First-principles data

[PET-MAD-S 1.6 (machine-learned potential)] orthorhombic Te2V2O9 (space group Fdd2, #43), +2% biaxial strain in the (001) plane, other dimensions held: E_strain = 2.685 meV per atom, mean biaxial stress (tension positive) = 1.508 GPa
[SevenNet-0 (machine-learned potential)] rhombohedral CdMnTi2O6 (space group R3, #146), +3.6% shear strain between [11-20] and [0001]: E_strain = 1.597 meV per atom, tangential stress = 1.219 GPa
[CHGNet 0.3.0+D3(BJ) (machine-learned potential)] matlockite-type SrFBr (space group P4/nmm, #129), -1% uniaxial strain along [110]: E_strain = 0.255 meV per atom, uniaxial stress (tension positive) = -0.385 GPa
[DFT-r2SCAN] tetragonal Zn2SSe (space group P-4m2, #115), +0.75% biaxial strain in the (001) plane: E_strain = 0.513 meV per atom, mean biaxial stress (tension positive) = 0.591 GPa
[MACE-MPA-0 (machine-learned potential)] chalcopyrite CuGaSe2 (space group I-42d, #122), -0.5% uniaxial strain along [110]: E_strain = 0.126 meV per atom, uniaxial stress (tension positive) = -0.358 GPa
[MACE-MPA-0 (machine-learned potential)] monoclinic ZrO2 (space group P21/c, #14), +0.75% biaxial strain in the (001) plane: E_strain = 1.479 meV per atom, mean biaxial stress (tension positive) = 2.517 GPa
[DFT-PBEsol] trigonal CaH12O6Br2 (space group P321, #150), +1% uniaxial strain along [0001]: E_strain = -0.027 meV per atom, uniaxial stress (tension positive) = 0.285 GPa
[CHGNet 0.3.0 (machine-learned potential)] hexagonal CrN (space group P-6m2, #187), +1.12% shear strain between [1-100] and [11-20]: E_strain = 0.215 meV per atom, tangential stress = 0.726 GPa
[CHGNet 0.3.0+D3(BJ) (machine-learned potential)] NaFeO2 (space group C2/m), -1% biaxial strain in the (001) plane (remark: doubtful): E_strain = 1.462 meV per atom, mean biaxial stress (tension positive) = -2.175 GPa
[SevenNet-0 (machine-learned potential)] rhombohedral CoNi4Si10 (space group R-3m, #166), -0.75% uniaxial strain along [0001]: E_strain = 0.222 meV per atom, uniaxial stress (tension positive) = -0.694 GPa
[PET-OMat-S (machine-learned potential)] rhombohedral Al5AsSb4 (space group R3m, #160), +2% biaxial strain in the (0001) plane: E_strain = 7.809 meV per atom, mean biaxial stress (tension positive) = 2.108 GPa
[PET-MAD-S 1.6 (machine-learned potential)] cubic RhSn (space group P213, #198), +1% uniaxial strain along [110], other dimensions held: E_strain = 1.113 meV per atom, uniaxial stress (tension positive) = 2.017 GPa
[DFT-PBEsol] YSc5N6 (space group Pmmm), -2% biaxial strain in the (001) plane: E_strain = 14.41 meV per atom, mean biaxial stress (tension positive) = -9.862 GPa
[MACE-MPA-0+D3(BJ) (machine-learned potential)] rhombohedral Sn4S7Se (space group R3m, #160), +1.2% biaxial strain in the (0001) plane: E_strain = 2.139 meV per atom, mean biaxial stress (tension positive) = 1.192 GPa
[PET-OMat-S (machine-learned potential)] monoclinic TiWO5 (space group Pm, #6), +2% biaxial strain in the (001) plane: E_strain = 14.18 meV per atom, mean biaxial stress (tension positive) = 8.915 GPa
[MEAM (force field)] cubic NbC, +2.25% biaxial strain in the (001) plane, other dimensions held: E_strain = 27.09 meV per atom, mean biaxial stress (tension positive) = 15.27 GPa
[DFT-PBEsol] Hf5Nb3C8 (space group P4/mmm), +1.5% biaxial strain in the (100) plane (remark: doubtful): E_strain = 9.454 meV per atom
[PET-OMAD-S (machine-learned potential)] tetragonal CdZnTiSe4 (space group I-4, #82), +3% biaxial strain in the (001) plane, other dimensions held: E_strain = 9.803 meV per atom, mean biaxial stress (tension positive) = 1.929 GPa
[BLYP] InGaAsSb (space group Pmm2), -2.25% uniaxial strain along [010]: E_strain = 3.519 meV per atom, uniaxial stress (tension positive) = -1.573 GPa
[CHGNet 0.3.0 (machine-learned potential)] tetragonal Ba2FeNbO6 (space group P4/mmm, #123), -1.6% biaxial strain in the (110) plane: E_strain = 4.611 meV per atom, mean biaxial stress (tension positive) = -3.411 GPa
[DFT-PBEsol] CuAlAs2P2 (space group C2), -1% biaxial strain in the (001) plane: E_strain = 2.052 meV per atom, mean biaxial stress (tension positive) = -1.775 GPa
[DFT-PBE] AuHO2, sheet, +0.75% uniaxial strain along a shortest lattice vector: E_strain = 0.503 meV per atom, uniaxial stress (tension positive) = 0.624 N/m
[PET-OMat-S (machine-learned potential)] trigonal Ga5AlP6 (space group P3m1, #156), +0.5% biaxial strain in the (0001) plane: E_strain = 0.667 meV per atom, mean biaxial stress (tension positive) = 0.972 GPa
[DFT (LDA)] hexagonal SiGe (space group P63mc, #186), -4.5% biaxial strain in the (0001) plane, other dimensions held: E_strain = 65.27 meV per atom, mean biaxial stress (tension positive) = -12.36 GPa